Simulation summary

Crystal & Space group & Method & Result \\
\hline
HgSnAs$_{2}$ & I-42d, tetragonal & r²SCAN+rVV10 & shear modulus 25.3 GPa; Young's modulus 66.2 GPa; Poisson ratio 0.31; density 6.93 g/cm³; hydrostatic bulk modulus 58.1 GPa; universal anisotropy index 0.85 \\
NiAgZn2 & P4/mmm & r2SCAN & shear modulus 39.7 GPa; Young's modulus 108 GPa; Poisson ratio 0.36; density 9.09 g/cm³; hydrostatic bulk modulus 127 GPa; universal anisotropy index 3.4 \\
Y$_{3}$HfAl$_{8}$ & P3m1, trigonal & r2SCAN & electrons per atom (filled shells, Y 4d) 2.3; band centre from the Fermi level (filled shells, Y 4d) -1.90 eV; electrons per atom (filled shells, Hf 5d) 3.0; band centre from the Fermi level (filled shells, Hf 5d) -1.63 eV; electrons per atom (filled shells, Al 3p) 2.2; band centre from the Fermi level (filled shells, Al 3p) -3.25 eV \\
Fe2MnSi & P4/mmm & r2SCAN & field gradient Vzz (Si) 0.98 ×10²¹ V/m²; field gradient's asymmetry (Si) 0.00 \\
SrPdZnSn2 & P4/nmm & r2SCAN & electrons per atom (filled shells, Sn 5p) 3.3; band centre from the Fermi level (filled shells, Sn 5p) -2.64 eV \\
Nb$_{2}$Fe$_{3}$Zn & P6$_{3}$/mmc, hexagonal & r2SCAN & resistivity times mean free path along worst axis 21.2 ×10⁻¹⁶ Ω m² \\
Ti$_{2}$Nb$_{5}$Mo & I4/mmm, tetragonal & r2SCAN & volume 17.5 Å³/atom \\
V$_{2}$WAl & Ama2, orthorhombic & r2SCAN & net magnetic moment 0.23 μB/atom \\
Sr$_{3}$Al$_{2}$Ge$_{4}$ & C2/m, monoclinic & r2SCAN & elastic constant (C46) -3.0 GPa \\
Ca2Ag6P5 & I4/mmm & r2SCAN & wavelength (dip in reflectance) 670 nm; reflectance (dip in reflectance) 33 % \\
DyMgPd & P-62m, hexagonal & r2SCAN & mean Bader basin volume (Dy) 18.9 Å³; mean Bader basin volume (Mg) 7.9 Å³; mean Bader basin volume (Pd) 37.4 Å³ \\
C$_{8}$H$_{7}$NO$_{6}$ & P2$_{1}$/m, monoclinic & r²SCAN+rVV10 & calculated least direct gap 3.03 eV \\
Y$_{14}$ScMg & Amm2, orthorhombic & r2SCAN & mean Bader basin volume (Y) 32.1 Å³; mean Bader basin volume (Sc) 31.9 Å³; mean Bader basin volume (Mg) 34.6 Å³ \\
La$_{7}$OsBr$_{12}$ & R-3, rhombohedral & r²SCAN+rVV10 & formation energy -1.90 eV/atom \\
Bi7Sb & Cm & r²SCAN+rVV10 & plasma frequency 1.76 eV; rms Fermi velocity 7.30 ×10⁵ m/s; resistivity times mean free path 121 ×10⁻¹⁶ Ω m²; lowest plasma frequency 1.71 eV; highest plasma frequency 1.81 eV; resistivity times mean free path along best axis 118 ×10⁻¹⁶ Ω m² \\
Hf2V4Zn3C3 & C2/c & r2SCAN & nearest neighbours (V–C) 1.99 Å; nearest neighbours (Hf–C) 2.28 Å; nearest neighbours (Zn–Zn) 2.60 Å \\